Calculated properties

wurtzite AlN (P63mc), point defect Sb_{N}, charge +3, spin 3/2, about C3v symmetry, nucleus: Al with 4 N at 1.84 to 1.96 Å and 1 Al at 2.55 Å, 4.62 Å from the atom with the most spin, mean of 3 alike by HSE06 (remark: the ground state is unsure; the isotropic part lacks core polarization) -> a_iso(²⁷Al) 3.50 MHz, axial part b of the aluminum-27 hyperfine interaction (A∥ = A_iso + 2b) 0.98 MHz
alpha-Al2O3 (R-3c), interstitial Ta, charge +1, spin 1, about S6 symmetry, nucleus: Al with 6 O at 1.82 to 2.01 Å, 2.87 Å from the atom with the most spin, mean of 6 alike by PBEsol on HSE06 geometries (remark: the isotropic part lacks core polarization) -> a_iso(²⁷Al) 4.51 MHz, axial part b of the aluminum-27 hyperfine interaction (A∥ = A_iso + 2b) 0.69 MHz